Simulation summary

1. Ia-3 In2O3 with 9.5×10²⁰ Ce atoms/cm³ occupying 3.12% of the In positions, charge-neutral periodic doping, site bonded to 6 oxygen atoms, cell fixed to the undoped r2SCAN lattice, dopant site symmetry 2, no spin-orbit interaction: r2SCAN (remark: not checked against measurements; another form is close in energy, and other methods may prefer it; dopant states pin the Fermi level, so the carrier count is an estimate) mean energy of the lowest majority-spin Ce f level in the conduction band (above the valence band edge) 2.54 eV, bottom of the lowest majority-spin Ce f level in the conduction band (above the valence band edge) 2.53 eV, top of the lowest majority-spin Ce f level in the conduction band (above the valence band edge) 2.54 eV, filling of the lowest majority-spin Ce f level in the conduction band 48 %, share on Ce of the lowest majority-spin Ce f level in the conduction band 98 %